Computed values

Si (Fd-3m, No. 227), 1/6[11-2](111) slip, slip between the narrowly spaced planes (glide set), 10×10²⁰ conduction electrons per cubic centimetre | DFT-r2SCAN | Burgers vector magnitude of the slip: 2.223 Å
gas-phase dissociative electron attachment e⁻ + InMe2Cl → InMe2⁻ + Cl | ωB97M-V//ωB97X-D3(BJ) (remark: not checked against measurements) | thermodynamic threshold energy at 0 K: 3.13 eV